Calculated properties

As2 Cd2 Se2 Sr3 (R$\bar{3}$m), (10$\bar{1}$7)-oriented surface; r2SCAN; surface energy: 0.4 J/m2
B2 N2 Sn1 Zr4 (P$\bar{6}$m2), (10$\bar{1}$1)-oriented surface; PBEsol; surface energy: 2.0 J/m2
Al1 S1 (P$\bar{6}$2c), (0001)-oriented surface; r²SCAN+rVV10; surface energy: 0.1 J/m2
K2 S3 Sc6 Se6 (P$\bar{3}$1m), (2$\bar{1}$$\bar{1}$2)-oriented surface; r2SCAN; surface energy: 0.4 J/m2